First-principles data

r²SCAN+rVV10 gives rutile TiO2 with 1 Mg for Ti and 1 O vacancy in 8 formula units (lowest arrangement found, (110) film clamped to the lattice of IrO2, space group Cm) (remark: not checked against measurements; for one orientation of the dopants; the film keeps a shear from its dopants' order) an in-plane epitaxial strain applied through basal lattice constant a (positive for tension) of -2.72 % and an in-plane epitaxial strain applied through c (positive for tension) of 5.99 %.